DFT results

Within GGA-PBEsol, monoclinic Sc$_{6}$AsPS$_{4}$ (C2/m, monoclinic) is found to have a formation energy of -1.86 eV per atom. hexagonal IrSb (P6$_{3}$/mmc, hexagonal) was studied in PET-OMAD-S (machine-learned potential), where its formation energy equals -0.17 eV per atom. rhombohedral TaO$_{2}$H (R3m, rhombohedral) was studied in RPA@r2SCAN, where its formation energy equals -1.74 eV per atom. Within r2SCAN meta-GGA, tetragonal NdTeSe$_{2}$O (P4/nmm, tetragonal) is found to have a formation energy of -1.57 eV per atom. Within rVV10, TlInCl4Br2 (P1) is found to have a formation energy of -1.01 eV per atom. Within N12, trigonal barium arsenide (P$\bar{3}$m1, trigonal) is found to have a formation energy of -0.88 eV per atom. orthorhombic Al$_{2}$Ga$_{2}$N$_{3}$As (Cmm2, orthorhombic) was studied in PBEsol+D3(BJ) (remark: doubtful: it includes the strain energy of another functional's geometry), where its formation energy equals -0.56 eV per atom. Within BEEF-vdW, orthorhombic AlZn$_{2}$PdGd (Imm2, orthorhombic) is found to have a formation energy of -0.51 eV per atom. Within SCAN, cubic FeLaF$_{6}$ (Fm$\bar{3}$m, cubic) (remark: doubtful: it includes the strain energy of another functional's geometry) is found to have a formation energy of -3.48 eV per atom. rhombohedral Cd$_{4}$MgSe$_{3}$Te$_{2}$ (R3m, rhombohedral) was studied in AM05, where its formation energy equals -0.58 eV per atom. orthorhombic VHfC (Pmn2$_{1}$, orthorhombic) was studied in GGA-PBEsol, where its formation energy equals -0.51 eV per atom. trigonal V$_{2}$Nb$_{2}$TaN$_{5}$ (P3m1, trigonal) was studied in optB88-vdW, where its formation energy equals -1.31 eV per atom.